According to optB88-vdW, SrGe2Br6 (space group R3, rhombohedral) has a monolayer ionization potential of 6.41 eV, a vacuum level offset ΔE_vac between the two sides of an isolated layer of 1.46 eV, a net sheet magnetisation of a free-standing layer of 0 μB per nm² and an energy per unit area required to peel a layer from the bulk of 21.6 meV/Å^2.